Simulation summary

| Compound | Space group | System | Method | Remark | Result |
|---|---|---|---|---|---|
| germanium | Fd-3m, #227 | substitutional Te on the Ge site at the 90° Shockley partial dislocation, Burgers vector 1/6⟨112⟩, line along ⟨110⟩, glide plane (111), core structure: glide set, with the double-period reconstruction, one defect per 16.1 Å of line | r²SCAN | - | dNN(Te), bulk, q = +2 2.72 Å; Löwdin atomic charge on Te in the bulk (q = +2) 0.38 e |
| Cr(CO)6 adsorbed on bare monoclinic ZrO2(-111) | - | coverage 0.75 per nm², intact | r2SCAN+rVV10 | - | surface deformation energy 1.62 eV; adsorbate strain energy (distortion/interaction analysis) 2.24 eV; ΔE_int of the deformed adsorbate and slab -5.34 eV; nonlocal dispersion contribution to the adsorption energy -0.62 eV |
| niobium disilicide | P6222, #180 | C40 structure, in shear on (11-20) along [0001], other stresses relaxed | r²SCAN | past the first instability in r2SCAN | strain perpendicular to the slip plane at a shear strain of 21% 1.6 %; strain perpendicular to the slip plane at a shear strain of 21.9% 1.6 %; strain perpendicular to the slip plane at a shear strain of 22.8% 0.2 %; strain perpendicular to the slip plane at a shear strain of 24.5% -0.4 % |
| α-aluminum(III) oxide | R-3c, #167 | C_Al-Ge_Al, charge +1, spin 1/2, about C3 symmetry, nucleus: O with 4 Al at 1.84 to 1.97 Å, 2.57 Å from the atom with the most spin, mean of 3 alike | DD-PBE0 on HSE06 geometries | - | isotropic ¹⁷O hyperfine constant A_iso -6.89 MHz; anisotropic ¹⁷O hyperfine coupling constant b (A∥ = a + 2b) -2.76 MHz; nuclear quadrupole coupling constant of ¹⁷O 2.50 MHz; local spin population from Voronoi analysis 0.017 electrons |